{"formula": "reaction Ir(acac)(CO)2* + H* → Ir(CO)2* + Hacac* on Ir(111)", "case": "Hacac: acetylacetone (enol), acac: acetylacetonate", "xc": "RPBE//rev-vdW-DF2", "remark": "this method puts whole depositions too far uphill", "reaction energy at infinite separation of the adsorbed species [eV]": 0.63}
{"formula": "the reaction Mo(NH2)F6* → Mo(NH)F6* + H* on Mo/N-terminated β-Mo2N(001)", "xc": "optB88-vdW//rev-vdW-DF2", "remark": "this method puts whole depositions too far uphill", "reaction energy at infinite separation of the adsorbed species [eV]": 0.37}
{"formula": "Ru(CH2CCH2)* → Ru* + CH2CCH2* on the Ru(0001) surface", "xc": "optB88-vdW//rev-vdW-DF2", "remark": "this method puts whole depositions too far uphill", "reaction energy at infinite separation of the adsorbed species [eV]": -0.10}
{"formula": "H-passivated Si0.5Ge0.5(001)-2×1, except at the reaction site, pseudomorphic to Si with −2.0% in-plane strain", "case": "reaction Cl* + H* → HCl(g) (recombinative desorption) at the two atoms of one dimer (Si-Cl and Ge-H), surface cell area 2.36 nm²", "xc": "HSE06-D3(BJ)//r²SCAN+rVV10", "remark": "not checked against measurements; one random arrangement of the alloy", "reaction energy ΔEr to the isolated products [eV]": 2.59}
{"formula": "H-transfer step from adsorbed NH2N to the Rh(211) surface, NH2N* → NHN* + H*", "xc": "rev-vdW-DF2", "remark": "not checked against measurements", "reaction energy at infinite separation of the adsorbed species [eV]": -0.55}
{"formula": "reaction Hf(Cp)* → Hf(cyclo[CCHCHCHCH])* + H* on Si-terminated HfSi(210) (axes b < c < a)", "xc": "rev-vdW-DF2", "remark": "this method puts whole depositions too far uphill", "reaction energy at infinite separation of the adsorbed species [eV]": 0.33}
{"formula": "methylated amorphous SiO2 (a model of SiOCH), with 2.8 Si-CH3 and 1.4 OH per nm²", "case": "reaction tBuCOOH → O2CtBu* + H* (by O-H scission, opening one of the surface's Si-O bonds; tBuCOOH = pivalic acid), 1.45 nm² cell", "xc": "ωB97M-V//r²SCAN+rVV10", "remark": "not checked against measurements; one patch of a glass that a learned potential made; the slab may have a lower form", "reaction energy to the adsorbed products, relative to the separated reactants [eV]": -0.76}
{"formula": "amorphous Al2O3 with 7.2×10¹⁴ OH/cm²", "case": "reaction [C5H7O2]* + Hf(NMe2)4 → NMe2* + [C5H7O2]Hf(NMe2)3* (Hf(NMe2)4 = tetrakis(dimethylamido)hafnium) at a full inhibitor layer of acetylacetone (enol) (bound by Hacac + OH* → C5H7O2* + H2O; 3.6 per nm²), less one molecule per cell,, 1.11 nm² surface unit cell", "xc": "ωB97M-V//r²SCAN+rVV10", "remark": "not checked against measurements; one patch of a glass that a learned potential made; the slab has a lower form", "reaction energy to the adsorbed products, relative to the separated reactants [eV]": 0.26}